Calculated properties

With r²SCAN+rVV10, we obtain for a Be(0001) coating on La₂SiO₅(1̄01) (remark: this method failed its lab check) an interface separation energy of 0.88 J/m^2, an effective work of adhesion min(W_sep, 2γ_metal) of 0.88 J/m^2 and a contact angle (CA) of 124 °.

With r²SCAN with HSE06 band edges, we obtain for FeB4 on Si(110) (remark: this method failed its lab check) an electron barrier height of 0.50 eV and a hole barrier height of 0.62 eV.